Computed values

crystal & space group & functional & volume [Å³ per atom] \\
\hline
trigonal VTl$_{2}$O$_{4}$ & P$\bar{3}$m1 & r2SCAN+U & 16.6 \\